First-principles data

KPaOF4 (space group P-1) / r2SCAN / energy of formation: -3.8 eV per atom
NaCdSb (space group Pnma) / r2SCAN / net moment: 0.0 μB per atom
LiNi3O4 (space group I4132) / r2SCAN+U / energy of formation: -1.3 eV per atom
Y2ZnMn2N4 (space group P3m1) / HSE06 / computed least direct gap: 1.31 eV
YMnGa (space group Imma) / r2SCAN / largest atomic moment: 3.80 μB / magnetisation: 0.00 T / size of the spin polarisation at Fermi level: 0.0 % / lead of parallel spins over the best other order: -71 meV per magnetic atom
AgAu3I4 (space group C2/m) / HSE06 / computed least direct gap: 2.54 eV
LiClO4 (space group R-3) / r2SCAN+rVV10 / net moment: 0.0 μB per atom
NbGa5 (space group P4/mmm) / PBE / net moment: 0.0 μB per atom